{"compound": "aqueous cleavage of the Ti-N bond of Ti(NH2)3-NHTi(NH2)3 (a cluster model of a nitrogen-rich nitride of Ti) by HO2⁻ (keeping its O-O bond)", "system": "adduct-free direct pathway, 1 M etchant, 3 added explicit waters", "method": "ωB97M-V/SMD//B3LYP-D4", "remark": "this method missed its lab check; includes the metal's uptake of water; the metal may hold too few waters; forms with a further bridge, which can be much lower, were left out", "ΔEel(separated reactants → reactant complex) [kJ/mol]": -391.9, "electronic energy of the transition state relative to the separated reactants (Ti-O forms and Ti-N breaks) [kJ/mol]": -354.4, "product complex (PC) electronic energy relative to infinitely separated reactants [kJ/mol]": -428.0}
{"compound": "germanium", "system": "substitutional ruthenium atom (Ru_Ge), neutral, defect concentration 1 × 10²⁰ cm⁻³", "method": "r2SCAN + T-matrix and Boltzmann transport", "remark": "this method missed its lab check", "phonon thermal conductivity at 300 K with the defect's mass mismatch but unchanged force constants [W/mK]": 57.1, "lattice thermal conductivity at 300 K with defect scattering from force-constant changes only [W/mK]": 51.4}
{"compound": "isolated Nb⁰–Tl⁰ atom pair", "system": "lowest electronic state found, positive when Tl carries the partial positive charge", "method": "scalar-relativistic r2SCAN", "dipole moment μ at an interatomic distance of 0.35 Å [D]": -1.15, "dipole moment μ at an interatomic distance of 0.4 Å [D]": -3.81, "dipole moment μ at an interatomic distance of 0.45 Å [D]": -1.43, "dipole moment μ at an interatomic distance of 0.5 Å [D]": -3.22, "dipole moment μ at an interatomic distance of 0.6 Å [D]": -5.08, "dipole moment μ at an interatomic distance of 0.7 Å [D]": -5.98}
{"compound": "P21/c ZrO2 with 3.12% of the cations replaced by Ba and 6.25% by Nb", "system": "unstressed, disorder represented by a single Zr29Nb2BaO64 quasirandom cell", "method": "r2SCAN+rVV10", "effective coordination number around Nb": 6.6, "average bond length lav of Nb [Å]": 2.048, "effective coordination number around Zr": 6.7, "average bond length lav of Zr [Å]": 2.143, "effective coordination number around Ba": 6.7, "average bond length lav of Ba [Å]": 2.485}